Simulation summary

Q: What does PBEsol on HSE06 geometries give for Ti on Si's site in beta-Si3N4 (space group P63/m) (charge -2, spin 1, about Cs symmetry, nucleus: Si with 4 N at 1.72 to 1.74 Å, 4.66 Å from the atom with the most spin)?
A: The Voronoi spin population of the atom is 0.009 electrons.

Task: estimate the DD-RSH-CAM result for interstitial K in zinc-blende GaAs (space group F-43m).
Answer: shortest K–Ga separation, defect charge +1 2.69 Å

Task: estimate the transition-state theory on r2SCAN+rVV10 result for the reaction HfCp(NMe2)3 → Hf(C5H5)(NMe2)2* + NMe2* (HfCp(NMe2)3 = (cyclopentadienyl)tris(dimethylamido)hafnium) at a full inhibitor layer of hexafluoroacetylacetone (enol) (bound by Hhfac → C5HO2F6* + ½ H2; 2.5 per nm²) on bare Ru(0001) slab (supercell area 1.57 nm², p_gas = 10 Pa) (remark: not checked against measurements; from a constrained structure, not a true saddle; the inhibitors move aside, over an unknown barrier; with estimated vibrations).
Answer: log10 of the pre-exponential factor for the reaction from the adsorbed state in s⁻¹ at 250 °C 8.4 and log10 of the rate constant from the adsorbed state in s⁻¹ at 250 °C -16.1

Q: What does DFT (LDA) give for polar orthorhombic (Pca21) Hf0.5Zr0.5O2 with Sr on 3.12% of the cation sites and compensating vacancies on 1.56% of the O sites ((111) film at +2% biaxial strain, one quasi-random Zr16Hf15SrO63 cell, single domain, axis 1 the long one and 3 along the polarization as counted from fluorite) (remark: not checked against measurements)?
A: The piezoelectric modulus d33,f of a laterally clamped film along the surface normal is -0.01 pm/V.

Task: estimate the CCSD(T)//PBE0-D3(BJ) result for the gas-phase reaction SiMe3(NC4H8) + NH3 → SiMe3(NH2) + pyrrolidine (NC4H8: pyrrolidino) (remark: not checked against measurements; the barrier from the reactants' complex may be much higher).
Answer: HTS − ΣH(separated reactants) at 298 K, one step 132.2 kJ mol⁻¹

Q: What does DFT-r2SCAN give for Ge on Ga's site in wurtzite GaN (space group P63mc) (charge +1)?
A: The on-site IFC of Ge (softest axis) is 26.7 eV/Å², the Ge self-force constant in the principal direction of intermediate stiffness is 27.9 eV/Å² and the on-site force constant of Ge along the stiffest direction is 27.9 eV/Å².

Task: estimate the transition-state theory on r2SCAN+rVV10 result for Mo(CO)6 adsorbed on a full inhibitor layer of trimethoxy(propyl)silane (bound by Si(nPr)(OMe)3 → SiC5H13O2* + CH2O* + ½ H2; 2.0 per nm²) on bare Mo(110) slab (supercell area 1.54 nm², p_gas = 10 Pa) (remark: not checked against measurements; with estimated vibrations).
Answer: log10(θ) at adsorption-desorption equilibrium for the intact molecule, 250 °C, reactions ignored -8.0

Q: What does detailed balance with unit sticking on rev-vdW-DF2 give for AlH2(CH3CH(CH3)O) on the Al-terminated Al3Ti(110) surface (remark: this method missed its lab check on binding energies)?
A: The base-10 logarithm of the desorption rate constant in s⁻¹ at 200 °C is -6.3, the base-10 logarithm of the desorption rate constant in s⁻¹ at 300 °C is -2.0 and the base-10 logarithm of the desorption rate constant in s⁻¹ at 400 °C is 1.0.

Task: estimate the r2SCAN+SOC result for tetragonal Ni4ScAs2 (space group P42/mnm, #136) (r2SCAN-relaxed structure).
Answer: ρλ along the a axis at constant λ 25.5 ×10⁻¹⁶ Ω m², (ρ₀λ)_c, constant mean free path 10.6 ×10⁻¹⁶ Ω m² and resistivity scaling figure of merit ρλ (constant-λ approximation, from orientation-averaged σ) 17.4 ×10⁻¹⁶ Ω m²

Q: What does PBE0-D3(BJ) give for the gas-phase reaction GeCl4 + H2O → GeCl3(OH) + HCl (remark: not checked against measurements)?
A: The heat of reaction at 298 K (ΔH, negative if exothermic) is 29.0 kJ mol⁻¹ and the entropy of reaction, ΔS_rxn (T = 298 K, P = 1 bar) is 21 J/(mol K).

Q: What does scalar-relativistic Hartree-Fock give for an isolated pair of neutral K and Sc atoms (lowest electronic state found, relative to the separate atoms) (remark: not checked against measurements)?
A: The E_int at R = 1.8 Å is 7.985 eV, the E_int at R = 2 Å is 4.858 eV, the E_int at R = 2.2 Å is 3.198 eV, the E_int at R = 2.4 Å is 2.193 eV, the E_int at R = 2.6 Å is 1.547 eV and the E_int at R = 2.8 Å is 1.109 eV.

Q: What does transition-state theory on rev-vdW-DF2//r2SCAN+rVV10 give for dichlorobis(cyclopentadienyl)hafnium adsorbed on Cu2O(100) with a bridging OH density of 5.6 nm⁻², as a model of the native oxide on Cu (1.43 nm² supercell) (remark: not checked against measurements)?
A: The activation energy of non-dissociative desorption at 250 °C (Arrhenius) is 0.83 eV, the base-10 logarithm of the rate constant for desorption of the intact molecule in s⁻¹ at 150 °C is 8.6, the base-10 logarithm of the rate constant for desorption of the intact molecule in s⁻¹ at 250 °C is 10.5, the base-10 logarithm of the rate constant for desorption of the intact molecule in s⁻¹ at 350 °C is 11.8 and the base-10 logarithm of the rate constant for desorption of the intact molecule in s⁻¹ at 450 °C is 12.7.

Q: What does ωB97M-V//ωB97X-D3(BJ) give for BHBr2⁺ → Br⁺ + BHBr in the gas phase (remark: not checked against measurements)?
A: The D(0 K) is 5.60 eV.

Q: What does transition-state theory on rev-vdW-DF2//r2SCAN+rVV10 give for the reaction O-H* + Mo(NMe2)4 → O-Mo(NMe2)3* + HNMe2 (Mo(NMe2)4 = tetrakis(dimethylamido)molybdenum) at a full inhibitor layer of aniline (bound by aniline + OH* → C6H6N* + H2O; 4.5 per nm²) on OH-terminated amorphous Al2O3 (7.2 OH nm⁻²) (supercell area 1.11 nm², p_gas = 10 Pa) (remark: not checked against measurements; from a constrained structure, not a true saddle; its electronic state is in doubt; one patch of a glass that a learned potential made; other bonds change too; the slab has a lower form; with estimated vibrations)?
A: The log10 of the rate constant from the adsorbed state in s⁻¹ at 250 °C is -99.4.

Q: What does DFT (LDA) give for 12.5 cat.% Ce-doped tetragonal ZrO2 (P42/nmc), dopants filling adjacent cation planes in turn normal to the polar-phase b axis (variable-cell relaxation to zero stress, Zr28Ce4O64 supercell)?
A: The smallest pseudocubic lattice constant is 5.076 Å, the bpc (apc ≤ bpc ≤ cpc) is 5.080 Å and the longest pseudocubic lattice constant is 5.139 Å.

Q: What does DFT-r2SCAN give for an In atom (bonded to 5 O at 2.07 to 2.30 Å) in amorphous multicomponent oxide with In, Ga and Zn cations in a mole ratio of 2:1:1 (pristine structure from quench run 3) (remark: such values missed their lab check, which had only other elements; a learned potential made the glass)?
A: The QCC C_Q for In-115 is -199 MHz and the asymmetry ηQ of the quadrupole coupling tensor is 0.16.

Q: What does DFT-r2SCAN give for an O atom (bonded to 1 In and 3 Zn; 2.76 Å from the defect) at an O vacancy holding two H (charge +2; as one H on metal and a hydroxyl; the missing O was bonded to 2 In and 2 Zn; nearest metals Zn at 1.8 Å, Zn at 2.3 Å, In at 2.5 Å, In at 2.6 Å and Zn at 2.8 Å) in indium zinc oxide (amorphous, 1 In per 3 Zn) (remark: not checked against measurements; a learned potential made the glass; without the cell's charged background, about 0.2 eV higher per unit of positive charge; with the core hole its sign may differ)?
A: The O 1s BE shift (initial state only) vs. mean O BE of the defect-free film is 0.71 eV and the initial-state O 1s core-level shift (CLS) from the same atom's binding energy in the pristine structure is 0.12 eV.

Q: What does DFT-PBEsol give for diffusion of the Si vacancy along the (211) twin boundary in C11b WSi2 (remark: not checked against measurements)?
A: The migration barrier Em, [1-20] direction is 1.03 eV, the migration barrier Em, [21-5] direction is 1.03 eV, the migration barrier along the easiest direction, referenced to bulk is 0.36 eV and the migration barrier in the easiest direction minus the bulk's, plus the segregation energy is -0.66 eV.

Task: estimate the a collision-limit estimate on ωB97M-V//PBE0-D3(BJ) with Lindemann falloff result for the gas-phase reaction CH3CHNCH3 → CH3CHNCH2 + H (remark: not checked against measurements).
Answer: decadic logarithm of the maximum rate coefficient in s⁻¹ at 300 °C in 100 Pa of N2 -16.7

Q: What does rev-vdW-DF2 give for AlH2(N(CH3)2) adsorbed on Al/Rh-terminated RhAl(110) (remark: this method missed its lab check)?
A: The ΔE_ads (negative for stable adsorption) is -3.19 eV and the formation energy relative to Al(s), CH4(g), NH3(g) and H2(g) is -0.82 eV.

Task: estimate the rev-vdW-DF2 result for Ir(CH3C(O)CC(CH3)O)(cod) adsorbed on Ir(111) (cod: 1,5-cyclooctadiene) (remark: this method missed its lab check).
Answer: formation energy relative to Ir(s), CH4(g), H2O(g) and H2(g) 11.04 eV

Task: estimate the RPBE-D3//r2SCAN+rVV10 result for In(acac)3 adsorbed on fluorinated bixbyite In2O3(111), with 10.1 F per nm² (adsorbed without dissociation, 0.56/nm²) (remark: not checked against measurements; partly dissociated, with a bond stretched by over 18%; one of several forms of this termination).
Answer: binding energy to the surface (negative if bound) -1.34 eV

Q: What does LAK on r2SCAN geometries give for a Ga atom (neighbours O at 1.82, 1.84, 1.92 and 2.04 Å; nearest metal Ga at 2.83 Å; 1.94 Å from the defect) at an O vacancy (charge +1; the missing O was bonded to 2 Ga; nearest metals Ga at 1.8 Å, Ga at 1.9 Å, Ga at 2.6 Å, Ga at 3.6 Å and Ga at 3.6 Å) in amorphous Ga2O3 (a-Ga2O3) (remark: not checked against measurements; a learned potential made the glass; the structure isn't a minimum in HSE06; the isotropic part lacks core polarization; this form is never the stable one in HSE06)?
A: The isotropic component of the ⁶⁹Ga hyperfine coupling tensor is 207 MHz, the principal value of A(⁶⁹Ga) with the smallest magnitude is 180 MHz, the intermediate-magnitude principal component of the gallium-69 hyperfine interaction is 182 MHz and the principal ⁶⁹Ga hyperfine coupling constant of largest magnitude is 261 MHz.

Task: estimate the r2SCAN+rVV10 result for the reaction Zr* + 4 F* + 3 Hacac(g) → Zr vacancy + ZrF(acac)3(g) + 3 HF(g) at a top Zr atom (originally bonded to 6 F) on (100)-oriented β-ZrF4 surface (1.54 nm² surface cell) (remark: this method missed its lab check on which materials etch).
Answer: overall energy of reaction per atom etched 3.25 eV